At the r2SCAN+rVV10 level, Pr4PdHg [#216] shows a density of 8.26 g cm⁻³, an E_hull (compound itself excluded from the hull) of 8 meV atom⁻¹ and a N(EF) of 0.72 per eV per atom.

According to r2SCAN meta-GGA, UFeGa [#38] has a density of 11.66 g cm⁻³, an E_hull (compound itself excluded from the hull) of 123 meV atom⁻¹, a cohesive energy of 4.47 eV/atom and a N(EF) of 1.06 per eV per atom.